Simulation summary

Compound  Symmetry  Case  Functional  Remark  Result
InSc2Se  #160  cell parameters taken from Sc2InS  HSE  -  theoretical band gap 0.0 eV
La2AsTe  #194  -  MS0  -  average DOS within approximately ±0.2 eV of the Fermi level 0.500 states/eV per atom
Cu3LaAs2  #164  cell parameters taken from LaCu3P2  GGA-PBEsol  -  average DOS within approximately ±0.2 eV of the Fermi level 0.104 states/eV per atom
Fe4USi4  #87  biaxial ε_∥ = +3.6%, (001) plane  HSE  not the ground state  theoretical band gap 0.0 eV